When tetrakis(dimethylamido)hafnium adsorbed on a full inhibitor layer of butanal (bound by butanal → C4H7O* + ½ H2; 3.8 per nm²), less one molecule per cell, on clean (0001) surface of ruthenium (1.57 nm² cell) is calculated with optB88-vdW//r2SCAN+rVV10 (remark: not checked against measurements), the adsorption energy for molecular (undissociated) adsorption, negative if favourable is -0.88 eV.
We ran r2SCAN+rVV10 on Mo(CO)6 adsorbed on a full inhibitor layer of acetylacetone (enol) (bound by Hacac + OH* → C5H7O2* + H2O; 3.6 per nm²) on amorphous Al2O3 with 7.2 OH/nm² (1.11 nm² cell) (remark: not checked against measurements; one patch of a glass that a learned potential made; the slab has a lower form) and found that its adsorption energy for molecular (undissociated) adsorption, negative if favourable is -0.49 eV.
We ran optB88-vdW//r2SCAN+rVV10 on tricarbonyl(2,3-dimethylbutadiene)ruthenium adsorbed on a full inhibitor layer of butanethiol (bound by BuSH → C4H9S* + ½ H2; 5.6 per nm²) on clean TiN(100) surface (1.78 nm² cell) (remark: not checked against measurements; its electronic state is in doubt; the reference layer relaxed to a lower form) and found that its adsorption energy for molecular (undissociated) adsorption, negative if favourable is -0.62 eV.
We ran r2SCAN+rVV10 on H2O adsorbed on a full inhibitor layer of trimethoxy(propyl)silane (bound by Si(nPr)(OMe)3 + H* → SiC5H13O2* + CH4O; 2.8 per nm²) on amorphous SiO2 with 4.1 OH/nm² (1.45 nm² cell) (remark: this method missed its lab check on layers' densities and losses; one patch of a glass that a learned potential made; the slab has a lower form) and found that its adsorption energy for molecular (undissociated) adsorption, negative if favourable is -0.46 eV.
When bis(cyclopentadienyl)cobalt adsorbed on bare Cu(111) (0.88 nm² cell) is calculated with rev-vdW-DF2//r2SCAN+rVV10 (remark: this method missed its lab check on desorption), the adsorption energy for molecular (undissociated) adsorption, negative if favourable is -1.07 eV.
When HfCl4 adsorbed on a full inhibitor layer of (dimethylamino)trimethylsilane (bound by SiMe3(NMe2) + H* → SiC3H9* + C2H7N; 3.9 per nm²), less one molecule per cell, on amorphous Ta2O5 with 4.7 OH/nm² (1.27 nm² cell) is calculated with optB88-vdW//r2SCAN+rVV10 (remark: not checked against measurements; one patch of a glass that a learned potential made; the slab has a lower form), the adsorption energy for molecular (undissociated) adsorption, negative if favourable is -0.83 eV.
We ran optB88-vdW//r2SCAN+rVV10 on bis(ethylcyclopentadienyl)ruthenium adsorbed on a full inhibitor layer of acetic acid (bound by AcOH + OH* → C2H3O2* + H2O; 5.7 per nm²) on Co native oxide surface model: wurtzite CoO(0001), 5.7 OH/nm², all bridging (1.40 nm² cell) (remark: not checked against measurements; this method nearly closes the oxide's gap) and found that its adsorption energy for molecular (undissociated) adsorption, negative if favourable is -0.83 eV.
We ran r2SCAN+rVV10 on pentanenitrile adsorbed on amorphous HfO2 with 6.7 OH per nm² (1.19 nm² cell) (remark: not checked against measurements; one patch of a glass that a learned potential made) and found that its adsorption energy for molecular (undissociated) adsorption, negative if favourable is -1.18 eV.
When bis(tert-butylimido)bis(dimethylamido)molybdenum adsorbed on a full inhibitor layer of butanethiol (bound by BuSH → C4H9S* + ½ H2; 5.9 per nm²), less one molecule per cell, on clean (110) surface of molybdenum (1.54 nm² cell) is calculated with rev-vdW-DF2//r2SCAN+rVV10 (remark: not checked against measurements; its electronic state is in doubt), the adsorption energy for molecular (undissociated) adsorption, negative if favourable is -0.68 eV.
When Mo(CO)6 adsorbed on a full inhibitor layer of butanal (bound by butanal → C4H7O* + ½ H2; 4.0 per nm²) on clean (110) surface of tungsten (1.48 nm² cell) is calculated with rev-vdW-DF2//r2SCAN+rVV10 (remark: not checked against measurements), the adsorption energy for molecular (undissociated) adsorption, negative if favourable is -0.27 eV.
When tetrakis(dimethylamido)hafnium adsorbed on a full inhibitor layer of aniline (bound by aniline + OH* → C6H6N* + H2O; 2.7 per nm²), less one molecule per cell, on amorphous TiO2 with 4.1 OH/nm² (1.46 nm² cell) is calculated with r2SCAN+rVV10 (remark: not checked against measurements; one patch of a glass that a learned potential made), the adsorption energy for molecular (undissociated) adsorption, negative if favourable is -2.28 eV.
When H2O adsorbed on a full inhibitor layer of methanesulfonic acid (bound by MeSO3H + NH2* → CH3SO3* + NH3; 3.4 per nm²) on amorphous Si3N4 with surface densities of 4.3 NH2 and 4.3 NH per nm² (1.16 nm² cell) is calculated with rev-vdW-DF2//r2SCAN+rVV10 (remark: r2SCAN+rVV10 missed its lab check on layers' densities and losses; one patch of a glass that a learned potential made; the slab has a lower form), the adsorption energy for molecular (undissociated) adsorption, negative if favourable is -0.55 eV.
When bis(ethylcyclopentadienyl)ruthenium adsorbed on a full inhibitor layer of bis(dimethylamino)dimethylsilane (bound by SiMe2(NMe2)2 + H* → SiC4H12N* + C2H7N; 2.3 per nm²) on hydroxylated m-ZrO2(-111), bridging OH coverage 4.5 nm⁻² (1.33 nm² cell) is calculated with r2SCAN+rVV10 (remark: not checked against measurements; the reference layer relaxed to a lower form), the adsorption energy for molecular (undissociated) adsorption, negative if favourable is -0.58 eV.
We ran r2SCAN+rVV10 on Mo(C6H6)2 adsorbed on Cu2O(100) with 5.6 bridging OH per nm² (a model of copper's native oxide) (1.43 nm² cell) (remark: not checked against measurements; a structure isn't fully relaxed) and found that its adsorption energy for molecular (undissociated) adsorption, negative if favourable is -0.98 eV.
When MoO2Cl2 adsorbed on a full inhibitor layer of pyridine (bound by pyridine → C5H4N* + H*; 3.8 per nm²), less one molecule per cell, on pristine C54-TiSi2(001) (1.57 nm² cell) is calculated with optB88-vdW//r2SCAN+rVV10 (remark: not checked against measurements; the slab has a lower form), the adsorption energy for molecular (undissociated) adsorption, negative if favourable is -1.80 eV.